Calculated properties

HSE06 run on La2PtAl3 (R-3m), at 1 GPa finished: calculated E_gap = 0.00 eV
LDA run on V3MoSi2 (No. 42), on the lattice of Ta3MoSi2 finished: D(E) averaged from about 0.2 eV below to about 0.2 eV above E_F = 1.241 states/eV per atom
LDA run on CsMgAs (No. 129) finished: ΔH_f = -0.83 eV/atom
SevenNet-l3i5 (machine-learned potential) run on TaNi2Si3 (No. 115) finished: mean atomic volume = 14.1 Å³ per atom
r2SCAN run on Ca2CdIn (P4/mmm) finished: ΔH_f = -0.48 eV/atom
HSE06 run on AgCuZnAl (No. 216) finished: B_0 = 106 GPa
HSEsol+SOC run on IrRhSn4 (P4/mmm) finished: calculated E_gap = 0.00 eV
PBEsol run on K2CaHfS4 (P2/m) finished: B_0 = 46 GPa
LDA run on ZrCuPdAu (No. 47) finished: ΔH_f = -0.29 eV/atom
GLLB-SC run on rutile MgF2 finished: calculated smallest direct gap = 12.68 eV; vs experiment: band gap 12.2 eV
r2SCAN run on Si3As4 (No. 227) finished: a-axis lattice constant = 10.35 Å, volumetric mass density = 4.600 g cm⁻³, nearest-neighbor distance averaged over all atoms = 2.436 Å, average distance from Si to its 4 nearest neighbors = 2.466 Å
HSE06 run on Hf2O (No. 164), on the lattice of Ti2O finished: calculated E_gap = 0.00 eV
LDA run on TiNbC2 (No. 160) finished: D(E) averaged from about 0.2 eV below to about 0.2 eV above E_F = 0.456 states/eV per atom, mean Fermi speed = 3.304 10⁵ m/s
HSE06 run on Pb5SSe3Te (R3m) (remark: doubtful) finished: CBM effective mass = 0.15 m_0
HSE06 run on ScCu2YO4 (P-3m1) finished: calculated smallest direct gap = 3.829 eV
r2SCAN run on Pt3Ag2 (P-3m1) finished: ΔH_f = -0.04 eV/atom
PET-MAD-S 1.6+D3(BJ) (machine-learned potential) run on YPdAs (No. 216) finished: B_0 = 111 GPa
PBEsol run on BaNi2Si2N (No. 139) finished: B_0 = 129 GPa
PBEsol run on BeCdHg2Te4 (I-4) finished: CBM effective mass = 0.04 m_0
PET-OMat-S+D3(BJ) (machine-learned potential) run on Cs2SnCl4I2 (No. 139) finished: mean atomic volume = 35.8 Å³ per atom
r2SCAN run on Zr2BTe (No. 194) finished: mean atomic volume = 19.4 Å³ per atom
r2SCAN run on VZr2Se2S4 (C2/m) (remark: doubtful: it includes the strain energy of another functional's geometry) finished: ΔH_f = -1.42 eV/atom
optB88-vdW run on Pd3Ag (Pm-3m), -2.25% biaxial strain in the (001) plane (remark: doubtful) finished: mean Fermi speed = 2.942 10⁵ m/s, elastic strain energy = 8.011 meV per atom
r2SCAN run on CuScTe2 (I-42d) finished: ΔH_f = -0.76 eV/atom